First-principles data

| Compound | Functional | Remark | Distance to the nearest Cu atom (at the easiest hop's saddle) [Å] | Height above the clean surface's outermost atom (at the easiest hop's saddle) [Å] | Bader charge (at the easiest hop's saddle) [e] | Magnitude of its Hirshfeld spin moment (at the easiest hop's saddle) [μB] |
|---|---|---|---|---|---|---|
| single Mo adatom on Cu(111) with Mn in a quarter of its top layer | DFT-PBEsol | functionals disagree on its spin; the added element's arrangement is assumed | 2.48 | 1.80 | 0.33 | 3.53 |